{"formula": "Y₂HfN₃", "sg": "Immm", "case": "Pd at an interstitial site (Pdᵢ)", "xc": "r²SCAN", "remark": "with the framework broken", "interstitial palladium binding energy [eV]": -6.23}
{"formula": "Hg₃BeTe₄", "sg": "P-43m", "case": "Pd at an interstitial site (Pdᵢ)", "xc": "r²SCAN+rVV10", "interstitial palladium binding energy [eV]": -0.59, "relaxation volume of one Pd interstitial [Å³]": 8.6, "change in total magnetic moment of the cell on adding one Pd atom [μ_B]": 0.00}
{"formula": "Pd5B", "sg": "P21/c", "case": "interstitial Pd", "xc": "r²SCAN", "remark": "with the framework broken", "interstitial palladium binding energy [eV]": -3.01}
{"formula": "Cs₂Sr₃Cl₈", "sg": "C2/m", "case": "Pd at an interstitial site (Pdᵢ)", "xc": "r²SCAN+rVV10", "remark": "for that concentration alone, with the framework broken", "interstitial palladium binding energy [eV]": -1.96}
{"formula": "Sc2Ti2N3", "sg": "C2/m", "case": "interstitial Pd", "xc": "r²SCAN", "interstitial palladium binding energy [eV]": -2.76, "relaxation volume of one Pd interstitial [Å³]": 16.7, "change in total magnetic moment of the cell on adding one Pd atom [μ_B]": 0.00}